First-principles data

When SrAuIn (P-6m2) is calculated with r²SCAN, the size of the Au NMR quadrupolar coupling CQ is 479 MHz and the highest NQR transition frequency for Au is 240 MHz.
When LaCuOS(001) [P4/nmm] on a Rb2P3(011) [Fmmm] substrate is calculated with r2SCAN+rVV10, the W_sep is 0.97 J m-2 and the interface dipole is 2.55 eV.
When 193Ir Mössbauer spectroscopy of RuIrGaAl (Pmmm) is calculated with r²SCAN, the Ir Mössbauer ΔEQ is 1.84 mm/s, the EFG Vzz (Ir) is 11.8 ×10²¹ V/m² and the EFG asymmetry (Ir) is 0.30.
We ran r²SCAN on Ba4CaAg (P4/mmm) and found that its Fermi-level density of states is 0.55 per eV per atom.